Simulation summary

Crystal & Symmetry & System & Theory & Remark & Result \\
\hline
rutile O2Sn & - & complex of a F-for-O substitution and a Zn-for-Sn substitution (FO–ZnSn), q = 0, S = 1/2, approximate Cs symmetry & PBEsol on HSE06 geometries & - & net spin on all the F atoms 0.00 electrons; net spin on all the O atoms 1.03 electrons; net spin on all the Sn atoms -0.03 electrons; net spin on all the Zn atoms 0.00 electrons \\
Al2O3/GaN(0001) & - & N atom (bonded to 4 Ga at 1.90 to 1.95 Å; 3.2 Å from the defect's centre; 1.7 Å into the GaN from the interface at the Ga face (0001) of GaN) at an N vacancy with added O (charge +1; 1.5 Å into the GaN from the interface at the Ga face (0001) of GaN) in a stack & HSE06 & one small model of the interface; the glass has partly ordered & intrinsic-atomic-orbital (IAO) charge of N (ground state) -0.87 e \\
Pt(111)-(2×2)-O (θ = 1/4, fcc sites) & - & Si atom (in C3H9Si; bonded to 3 C, and to O of the surface) of reacted SiMe3Cl (split into C3H9Si (on O) and Cl (on Pt)), adsorbed at a surface density of 0.94 × 10¹⁴ per cm² & PBEsol ΔSCF on r2SCAN+rVV10 geometries & not checked against measurements; other products may be lower & core-level Si 2p3/2 binding-energy shift (relative to Si bonded to 3 C and Cl in gaseous SiMe3Cl, after adding the adsorbate-free surface's work function) -1.07 eV \\
reaction CH2C(O)CHC(CH2)O* + O* → CH2C(O)CHC(CH)O* + OH* on the Ir(100) surface & - & - & r2SCAN+rVV10//rev-vdW-DF2 & the same calculation in rev-vdW-DF2 missed its lab check & activation barrier from the separately adsorbed reactants 1.20 eV \\
reaction Ni(EtCp)2* → Ni(cyclo[C(CHCH3)CHCHCHCH])(EtCp)* + H* on Ni/Si-terminated NiSi(111) precovered with 1.3 (EtCp) per nm² & - & surface cell area 1.54 nm² & r2SCAN+rVV10//rev-vdW-DF2 & the same calculation in rev-vdW-DF2 missed its lab check on clean surfaces' barriers & activation barrier from the adsorbed reactant 0.90 eV; reverse activation barrier from the separately adsorbed products 2.09 eV \\
single F-for-O substitution in a low-density model of amorphous InGaZnO4 at 4.75 g/cm³ & - & - & r²SCAN & a learned potential made the glass; not checked against measurements; a lower hop is often missed; one hop doesn't show how mobile it is & standard deviation over sites of the lowest single-hop barrier (charge +1, F moves to another place) 0.44 eV \\
alpha-Al2O3 & R-3c & interstitial Ni, charge +1, spin 1/2, about Ci symmetry, nucleus: Al with 6 O at 1.84 to 1.99 Å, 3.68 Å from the atom with the most spin, mean of 2 alike & HSE06 & - & net spin on the atom (in its Voronoi cell) 0.002 electrons; net p spin on the atom (in its PAW sphere) 0.001 electrons \\
an extra Ni atom in amorphous Y2Si2O7 & - & charge -1, mean over cells' lowest sites & r²SCAN & this method missed its lab check; a learned potential made the glass & distance from Ni to its nearest atom 1.96 Å \\
a free-standing (101) film of 8 cation layers cut from non-polar orthorhombic (Pbcn) HfO2 & - & indexed on a 4.9 × 5.7 × 5.2 Å cell, with 2 H2O taken up on each face per 41 Å² cell & one-shot HSE06 on r2SCAN+rVV10 orbitals and geometries & the same calculation in r2SCAN+rVV10 missed its lab check & surface energy (mean of both faces, relative to the crystal and free H2O at 0 K) 0.3 J/m² \\
amorphous In-Ga-Zn-O (In:Ga:Zn = 1:4:1) & - & Ga atom (bonded to 5 O at 1.88 to 2.04 Å), defect-free quenched configuration #3 & LAK on r2SCAN geometries & such values missed their lab check; a learned potential made the glass & quadrupole coupling C_Q of ⁷¹Ga -14.2 MHz \\
5-coordinated surface site of FeF3 (01-12) & - & reaction Fe* + 3 F* + Sn(acac)2(g) → Fe vacancy + FeF2(acac)(g) + SnF(acac)(g) at a top Fe atom (originally bonded to 5 F), 1.33 nm² surface cell & rev-vdW-DF2//r2SCAN+rVV10 & r2SCAN+rVV10 missed its lab check on which materials etch & overall reaction energy per atom removed 2.75 eV \\
interstitial Ta in amorphous Ni60Nb40 & - & relaxation started from the biggest holes in the network, averaged over sites & PBEsol on r2SCAN geometries & not checked against measurements; a learned potential made the glass & solution energy (against bulk Ta) 0.62 eV; solution energy at the easiest hop's saddle (against bulk Ta) 2.28 eV \\